{"compound": "AsKLi6Se2", "space_group": "P4/nmm, no. 129", "method": "r2SCAN", "magnetic moment [Bohr magnetons per atom]": 0.00}
{"compound": "CaNi3O6", "space_group": "C2/m, no. 12", "method": "r2SCAN+rVV10", "magnetic moment [Bohr magnetons per atom]": 0.00}
{"compound": "K2N2O8Ti5", "space_group": "C2/m, no. 12", "method": "r2SCAN+rVV10", "magnetic moment [Bohr magnetons per atom]": 0.00}
{"compound": "Cs3SeF", "space_group": "Pm-3m", "method": "r2SCAN+rVV10", "magnetic moment [Bohr magnetons per atom]": 0.00}
{"compound": "AuO5TeTl3", "space_group": "P-1, no. 2", "method": "r2SCAN", "magnetic moment [Bohr magnetons per atom]": 0.00}
{"compound": "Ni2Sn2Y", "space_group": "I4/mmm, no. 139", "method": "r2SCAN", "magnetic moment [Bohr magnetons per atom]": 0.00}
{"compound": "CrF6Mo", "space_group": "Fm-3m, no. 225", "method": "PBE", "magnetic moment [Bohr magnetons per atom]": 0.00}
{"compound": "EuO4Ta", "space_group": "I41/a, no. 88", "method": "r2SCAN", "remark": "the magnetic order is undecided", "magnetic moment [Bohr magnetons per atom]": 0.00}
{"compound": "Ba2PdO2", "space_group": "I4/mmm", "method": "HSE06", "magnetic moment [Bohr magnetons per atom]": 0.00}
{"compound": "defect chalcopyrite Al2CdTe4", "method": "HSEsol", "magnetic moment [Bohr magnetons per atom]": 0.00}
{"compound": "K2NiO3", "space_group": "C2/c, no. 15", "method": "r2SCAN", "magnetic moment [Bohr magnetons per atom]": 0.00}
{"compound": "B2BeCs2O5", "space_group": "Imm2, no. 44", "method": "r2SCAN+rVV10", "magnetic moment [Bohr magnetons per atom]": 0.00}
{"compound": "Be4GaRh", "space_group": "F-43m, no. 216", "method": "PBE", "magnetic moment [Bohr magnetons per atom]": 0.00}
{"compound": "Cu5LiSi2", "space_group": "P21/m, no. 11", "method": "r2SCAN", "magnetic moment [Bohr magnetons per atom]": 0.00}
{"compound": "CdPbTe4Tl2", "space_group": "I-42m, no. 121", "method": "r2SCAN+rVV10", "magnetic moment [Bohr magnetons per atom]": 0.00}
{"compound": "Co2LaPt3", "space_group": "P6/mmm, no. 191", "method": "PBE", "magnetic moment [Bohr magnetons per atom]": 0.00}